Calculated properties

| Formula | Symmetry | Functional | Remark | Bulk over shear modulus | Longitudinal sound speed [km/s] | Transverse sound speed [km/s] | Mean sound speed [km/s] | Debye temperature [K] | Minimum lattice thermal conductivity [W/(m K)] | lab value |
|---|---|---|---|---|---|---|---|---|---|---|
| ScTiIn2 | P4/mmm | DFT (r2SCAN) | metallic, and in good metals electrons carry most of the heat | 1.46 | 4.95 | 2.96 | 3.28 | 355 | 0.80 | - |
| Pt4YSrSi4 | P4mm | DFT (r2SCAN) | metallic, and in good metals electrons carry most of the heat | 3.17 | 4.49 | 2.12 | 2.38 | 272 | 0.71 | - |
| SrMg3(P2O7)2 | P21/c | DFT (r2SCAN) | - | 1.60 | 7.18 | 4.19 | 4.65 | 613 | 1.7 | - |
| Ti2V2Mn | I4/mmm | DFT (r2SCAN) | metallic, and in good metals electrons carry most of the heat | 2.21 | 5.50 | 2.92 | 3.26 | 396 | 1.1 | - |
| Al4Zn3AgBa2 | P-4m2 | DFT (r2SCAN) | metallic, and in good metals electrons carry most of the heat | 1.87 | 4.25 | 2.38 | 2.65 | 278 | 0.62 | - |
| Tl3Co(NO2)6 | Fm-3 | r2SCAN+U | - | 2.47 | 2.87 | 1.47 | 1.65 | 204 | 0.56 | - |
| Zn2Rh3La | P6/mmm | DFT (r2SCAN) | metallic, and in good metals electrons carry most of the heat | 2.38 | 4.96 | 2.57 | 2.88 | 332 | 0.84 | - |
| YScAs2 | R-3m | DFT (r2SCAN) | metallic, and in good metals electrons carry most of the heat | 1.48 | 5.60 | 3.34 | 3.70 | 390 | 0.86 | - |
| Cu4PtO5 | P2/m | DFT (r2SCAN) | - | 5.16 | 5.26 | 2.07 | 2.34 | 312 | 1.0 | - |
| orthorhombic GaScSr2O5 | - | DFT (r2SCAN) | - | 1.93 | 6.56 | 3.63 | 4.04 | 497 | 1.3 | - |
| MgSnP14 | Pnma | DFT (r2SCAN) | - | 1.67 | 4.14 | 2.39 | 2.65 | 280 | 0.62 | - |
| HfNiTeO6 | P-31c | r2SCAN+U | - | 2.22 | 5.58 | 2.96 | 3.31 | 435 | 1.2 | - |
| Zn3Pd2Ti2 | C2/m | DFT (r2SCAN) | metallic, and in good metals electrons carry most of the heat | 2.38 | 5.01 | 2.60 | 2.91 | 350 | 0.93 | - |
| CuNi4Sc | F-43m | DFT (r2SCAN) | metallic, and in good metals electrons carry most of the heat | 1.94 | 5.87 | 3.25 | 3.62 | 467 | 1.3 | - |
| InPt3 | I4/mmm | DFT (r2SCAN) | metallic, and in good metals electrons carry most of the heat | 4.06 | 4.00 | 1.72 | 1.95 | 229 | 0.65 | InPt3 (Cu3Au type, Pm-3m): Debye temperature = 272 K (calorimetric, extrapolated to 0 K) |
| Ir2Mg5La | Immm | DFT (r2SCAN) | metallic, and in good metals electrons carry most of the heat | 2.08 | 4.21 | 2.28 | 2.55 | 274 | 0.64 | - |
| Ba3InHf2O9 | P-3m1 | DFT (r2SCAN) | metallic, and in good metals electrons carry most of the heat | 1.84 | 5.71 | 3.21 | 3.57 | 432 | 1.1 | - |
| hydroxylborite (Mg3BO6H3) | - | DFT (r2SCAN) | - | 1.73 | 8.60 | 4.92 | 5.46 | 796 | 2.5 | - |
| Sn4Pd2Co | R-3m | DFT (r2SCAN) | metallic, and in good metals electrons carry most of the heat | 2.85 | 3.98 | 1.95 | 2.19 | 239 | 0.59 | - |
| Ni3Fe | Imm2 | DFT (r2SCAN) | metallic, and in good metals electrons carry most of the heat | 2.65 | 5.92 | 2.97 | 3.33 | 447 | 1.3 | Ni3Fe (phase not stated): Debye temperature = 400 K (calorimetric, approximate value, specific heat) |
| Pd6Ca2Ge | C2/m | DFT (r2SCAN) | metallic, and in good metals electrons carry most of the heat | 3.13 | 4.45 | 2.11 | 2.37 | 270 | 0.70 | - |
| K2Mg(CO3)2 | R-3m | DFT (r2SCAN) | - | 2.32 | 6.00 | 3.14 | 3.52 | 457 | 1.3 | - |
| Ba4Pd3Pt | Pmm2 | DFT (r2SCAN) | metallic, and in good metals electrons carry most of the heat | 2.37 | 2.80 | 1.45 | 1.63 | 155 | 0.33 | - |
| VCo2S3 | P21/m | r2SCAN+rVV10 | - | 1.46 | 4.13 | 2.47 | 2.73 | 317 | 0.77 | - |